Calculated properties

GaBiO4 [Cmmm]; GGA-PBEsol; computed largest energy gap near the Fermi level 1.624 eV
La2TeH4 [R-3m], neutral Te vacancy, 49-atom cell; HSE; computed largest energy gap near the Fermi level 1.749 eV; computed energy gap between occupied and unoccupied states 0.756 eV
AlSeO4F [P-1, triclinic], neutral interstitial F, cell size N_atoms = 28; WC (remark: doubtful); computed largest energy gap near the Fermi level 2.384 eV
NiWO4 [P2/c], Fe substituting for Ni, 1 in 4; r²SCAN; computed largest energy gap near the Fermi level 1.277 eV; computed energy gap between occupied and unoccupied states 0.000 eV [observed: undoped NiWO4 (wolframite, P2/c): band gap = 2.97 eV]
MgO8Cl2 [P2_1/c, monoclinic], neutral O vacancy (site 1 of 4), cell size N_atoms = 44; HSE; computed largest energy gap near the Fermi level 6.934 eV; computed energy gap between occupied and unoccupied states 6.934 eV
Sc3In3Ga2N8 [P2/m, monoclinic], Ga-site Sn (site 2 of 2), 1/4 substitution; GGA-PBEsol; computed largest energy gap near the Fermi level 0.853 eV; computed energy gap between occupied and unoccupied states 0.000 eV
ScIn2N3 [P3m1], neutral Sc-on-In antisite (site 1 of 2), 24-atom cell; TM; computed largest energy gap near the Fermi level 0.951 eV; computed energy gap between occupied and unoccupied states 0.951 eV
Bi3InTe6 [Cmc21], neutral Bi vacancy (site 1 of 2), 40-atom cell; DFT-LDA; computed largest energy gap near the Fermi level 0.388 eV; computed energy gap between occupied and unoccupied states 0.000 eV
NaC [Immm, orthorhombic], Na-site Mg, 1/16 substitution; HSE; computed largest energy gap near the Fermi level 4.364 eV; computed energy gap between occupied and unoccupied states 0.000 eV
AuOCl [R-3, rhombohedral]; optB88-vdW; computed largest energy gap near the Fermi level 0.974 eV; computed energy gap between occupied and unoccupied states 0.974 eV
MgCd2SSe2 [Cm, monoclinic], Se-site Te (site 4 of 4), 1/12 substitution; HSE; computed largest energy gap near the Fermi level 2.122 eV; computed energy gap between occupied and unoccupied states 2.122 eV
LiCaCl3 [R3c, rhombohedral], Ca-site Y, 1/6 substitution; HSE; computed largest energy gap near the Fermi level 5.772 eV; computed energy gap between occupied and unoccupied states 1.198 eV; net spin magnetic moment per cell 1 Bohr magnetons; maximum spin magnetic moment on a single atom 0.527 Bohr magnetons
Cd2HgZn3Te6 [Pm], neutral Te vacancy (site 6 of 6), 24-atom cell; HSE; computed largest energy gap near the Fermi level 1.722 eV; computed energy gap between occupied and unoccupied states 1.722 eV
Mg3Cd3Zn2O8 [C2/m, monoclinic]; r²SCAN; computed largest energy gap near the Fermi level 1.724 eV; computed energy gap between occupied and unoccupied states 1.724 eV
LiBaSb [P63/mmc]; PBEsol+D3(BJ); computed largest energy gap near the Fermi level 0.701 eV; computed energy gap between occupied and unoccupied states 0.701 eV
In2AlP3 [Pm, monoclinic]; rVV10; computed largest energy gap near the Fermi level 1.115 eV; computed energy gap between occupied and unoccupied states 1.115 eV